crystal & system & method & result \\
\hline
[MoOF6]2- in aqueous media & pentagonal bipyramidal, S = 0 & ωB97M-V/SMD//B3LYP-D4 with no outer waters & intrinsic atomic orbital (IAO) charge of the Mo atom 2.17 e; mean partial charge per fluorine ligand in the intrinsic atomic orbital basis -0.61 e; intrinsic atomic orbital (IAO) partial charge of the oxo ligand -0.53 e \\
[MoCl2(OH)4]2- in aqueous media & octahedral triplet, two unpaired electrons & ωB97M-V/SMD//B3LYP-D4 with no outer waters & intrinsic atomic orbital (IAO) charge of the Mo atom 1.54 e; mean partial charge per chlorine ligand in the intrinsic atomic orbital basis -0.63 e; mean IAO partial charge on the OH ligands -0.57 e; most positive H atomic charge (IAO) 0.371 e; Mo spin population 1.90 \\
aqueous [MoO2(C4H3O5)(OH)]²⁻ & distorted octahedral, singlet, ligand bound by 1 alcohol O and 2 carboxyl O; ligand, in any protonation state: L-malate & ωB97M-V/SMD//B3LYP-D4 with no outer waters & intrinsic atomic orbital (IAO) charge of the Mo atom 1.85 e; intrinsic atomic orbital charge on the L-malate ligand -2.05 e; mean IAO partial charge per oxo oxygen -0.68 e; q_IAO(OH ligand) -0.44 e; most positive H atomic charge (IAO) 0.398 e \\
[MoO2(C2H3O2)(OH)(H2O)2] species in an aqueous medium & distorted octahedral, singlet, ligand bound by 1 carboxyl O; ligand, in any protonation state: acetate & ωB97M-V/SMD//B3LYP-D4 with no outer waters & intrinsic atomic orbital (IAO) charge of the Mo atom 1.88 e; intrinsic atomic orbital charge on the acetate ligand -0.52 e; mean IAO partial charge per oxo oxygen -0.59 e; q_IAO(OH ligand) -0.38 e; IAO charge per coordinated H2O (avg.) 0.09 e; most positive H atomic charge (IAO) 0.434 e \\
[MoO2F(OH)(H2O)2] species in an aqueous medium & S = 0 state in a distorted octahedral environment & ωB97M-V/SMD//B3LYP-D4 with no outer waters & intrinsic atomic orbital (IAO) charge of the Mo atom 1.93 e; IAO-derived charge of ligand F -0.58 e; mean IAO partial charge per oxo oxygen -0.60 e; q_IAO(OH ligand) -0.40 e; IAO charge per coordinated H2O (avg.) 0.13 e; most positive H atomic charge (IAO) 0.435 e \\